Computed values

compound, space group, case, theory, remark, result
CdHg5Se2Te4, Cm, at 2 GPa, HISS, -, theoretical smallest direct gap 0.396 eV
cubic MoLiNa₂F₆, "Fm3̄m, cubic", -, MS0, -, largest spin moment on one atom 2.552 μB
monoclinic ScY₅C₄, "C2/m, monoclinic", -, GGA-PBEsol, -, bulk modulus 59 GPa
CdZnAl4O8, F-43m, -, DFT-LDA, doubtful, hole mass (harmonic mean over directions) 0.886 m_e
VPd, Pmma, -, HSE, -, volume 13.8 Å³/atom
TaWO4, P-421m, -, GGA-PBEsol, -, elastic constant C33 390.9 GPa; elastic constant C44 117.5 GPa; Poisson's ratio (Hill average) 0.309; longitudinal speed of sound in a polycrystal 6.507 km/s; transverse speed of sound in a polycrystal 3.419 km/s; elastic Debye temperature 506.4 K
rhombohedral Pb₂TlRbCl₆, "R3, rhombohedral", lattice parameters set to KTlPb₂Cl₆ values, LAK, -, theoretical smallest direct gap 3.526 eV
tetragonal GaAg₂Ca₃, "P4/mmm, tetragonal", -, HSE, -, volume 25.9 Å³/atom
TiFeIrZn, F-43m, -, r2SCAN+rVV10, doubtful, theoretical band gap 0.00 eV
rhombohedral Mg₂SSe, "R3̄m, rhombohedral", biaxially strained by -1% in the (0001) plane, r²SCAN, -, volume 18.6 Å³/atom
tetragonal Mn₄Pd₃Pt, "I4/mmm, tetragonal", "ε = -3.6% along [100], all other strain components zero", PBEsol+DMFT, -, largest lasting moment of a d shell in the paramagnet 3.911 μB; largest instantaneous moment of a d shell 4.007 μB
tetragonal Bi₂Ca₄O, "I4/mmm, tetragonal", +4.5% shear deformation between [100] and [001], PBEsol+D3(BJ), -, energy relative to the unstrained cell 3.661 meV/atom; shear stress 1.055 GPa